Calculated properties

When tetragonal OPt is calculated with HSE06 + spin-orbit coupling, the undoped Seebeck coefficient with scattering by density of states (600 K) is 755 μV/K and the undoped Seebeck coefficient with scattering by density of states (900 K) is 475 μV/K.
We ran r2SCAN+rVV10 with HSE06 band edges on the sillenite-type Bi12GeO20(110)/bixbyite Dy2O3(110) interface (remark: 4f levels left out; this method missed its lab check) and found that its conduction offset (film less substrate) is -1.85 eV.
When GaO6SbTi in P42nm is calculated with r2SCAN + spin-orbit coupling, the undoped conductivity over relaxation time (a, 900 K) is 8e-06 ×10¹⁸ per Ω m s and the undoped conductivity over relaxation time (c, 900 K) is 1.4e-05 ×10¹⁸ per Ω m s.
We ran r2SCAN + spin-orbit coupling on Ca2ScRuO6 in P21/c and found that its orbital moments (spins along [1 0 0.48], Ru) is -0.015 μB and its orbital moments (spins along [−0.88 0 1], Ru) is -0.015 μB.
We ran r2SCAN with HSE06 band edges on a Bi interstitial (Bi_i) in Bi2CaO4 in C2/m (remark: further charges may be stable) and found that its transition level below conduction band (+3/-1) is 0.35 eV and its transition level below conduction band (-2/-3) is 0.13 eV.
We ran DFT (r2SCAN) on FePd8Pt2 in C2/m and found that its field gradient Vzz (Pt) is -3.40 ×10²¹ V/m² and its field gradient's asymmetry (Pt) is 0.08.
We ran DFT (r2SCAN) on CoNi4PdSe8 in F-43m and found that its Curie temperature is 438 K, its mean field temperature is 497 K, its Curie Weiss temperature is 497 K and its magnon bandwidth is 182 meV.
We ran DFT (r2SCAN) on cation-ordered rock-salt Li3NbO4 (at a temperature of 300 K) and found that its frequency below which heat is carried (50%) is 71 cm-1 and its frequency below which heat is carried (90%) is 131 cm-1.
We ran DFT (r2SCAN) on AuHf2Sb3 in P-4m2 and found that its quadrupole coupling size (Au) is 225 MHz and its highest NQR line (Au) is 113 MHz.
We ran DFT (r2SCAN) on Ni deposited on β-Ga2O3(-201) and found that its interface energy is 1.87 J/m².
When PdPt3Rh2 in P4/mmm is calculated with r2SCAN + spin-orbit coupling, the orbital moments (spins along c, Rh) is 0.025 μB and the orbital moments (spins along a, Rh) is 0.027 μB.
We ran DFT (r2SCAN) on Ca4Zn in P-421c and found that its electrons outside the atoms per formula unit is 0.31.
We ran DFT (r2SCAN) on Sr4IrBi in C2/c and found that its quadrupole coupling size (Bi) is 206 MHz and its highest NQR line (Bi) is 34.3 MHz.
We ran r2SCAN + spin-orbit coupling on As4Co6Mn in P-6m2 and found that its orbital moments (spins along c, Mn) is 0.012 μB and its orbital moments (spins along a, Mn) is 0.016 μB.
We ran r2SCAN with HSE06 band edges on a Ba-on-In antisite defect (Ba_In) in BaIn2O4 in P21/m (Wyckoff 2e, fractional coordinates (0.35, 0.25, 0.87), defect formation energy minimized over allowed chemical potentials) and found that its formation energy with Fermi level in mid gap is 1.80 eV.
When FeMnZr2 in P4/mmm is calculated with r2SCAN + spin-orbit coupling, the orbital moments (spins along c, Zr) is -0.025 μB, the orbital moments (spins along c, Mn) is -0.008 μB, the orbital moments (spins along c, Fe) is 0.043 μB, the orbital moments (spins along a, Zr) is -0.023 μB, the orbital moments (spins along a, Mn) is -0.003 μB and the orbital moments (spins along a, Fe) is 0.040 μB.